At the vdW-DF3-opt1 level, SrAl2Ge2O8 (space group P-3) (remark: doubtful) shows a hole effective mass (harmonic mean over directions) of 5.692 m₀.
According to DFT-PBEsol, CdHgZn2Te4 (space group I-4) has a hole effective mass (harmonic mean over directions) of 0.106 m₀, a G_H of 18.56 GPa, a Young's modulus E in the Hill approximation of 49.06 GPa, a maximum zone-centre vibrational frequency of the computational cell of 183.3 cm⁻¹, a mixing energy relative to HgZnTe2 and CdZnTe2 in the I-42d structure of 0.589 meV per atom and a ν (Hill average) of 0.322.
According to DFT (r2SCAN), a nanosheet of TaGaOCl4 (space group C2) (1-layer slab) has a hole effective mass (harmonic mean over directions) of 0.704 m₀.
At the hybrid DFT (HSE06) level, GaAl2PSb2 (space group Imm2) shows a hole effective mass (harmonic mean over directions) of 0.200 m₀, a G_H of 38.25 GPa, a Young's modulus E in the Hill approximation of 95.62 GPa, a ν (Hill average) of 0.250, a longitudinal sound velocity v_l (polycrystalline) of 5.203 km/s and a speed of sound (shear waves, polycrystal) of 3.005 km/s.
At the DFT (LDA) level, Li2BaSrSb2 (space group P-3m1) shows a hole effective mass (harmonic mean over directions) of 0.175 m₀.
According to rev-vdW-DF2, ThNI (space group P4/nmm) (remark: doubtful) has a hole effective mass (harmonic mean over directions) of 0.544 m₀.
At the DFT (r2SCAN) level, a nanosheet of ScSiSe3 (space group R-3) (4 ML) shows a hole effective mass (harmonic mean over directions) of 4.692 m₀.
At the rev-vdW-DF2 level, W3SeS4Te (space group Cm) shows a hole effective mass (harmonic mean over directions) of 0.861 m₀ and a mixing energy relative to W3S5Te and W3Se5Te in the Cm structure of -2.286 meV per atom.
According to revTPSS, LaBiIn2O6 (space group Pmn21) (remark: doubtful) has a hole effective mass (harmonic mean over directions) of 4.580 m₀.
According to DFT (r2SCAN), CaMg3Ti4O12 (space group Pm) has a hole effective mass (harmonic mean over directions) of 0.925 m₀.
According to DFT (r2SCAN), ordered Na0.25Li0.75O (space group Cm) (remark: doubtful) has a hole effective mass (harmonic mean over directions) of 2.305 m₀.
At the vdW-DF3-opt2 level, Ba2V2O7 (space group C2/m) shows a hole effective mass (harmonic mean over directions) of 2.855 m₀.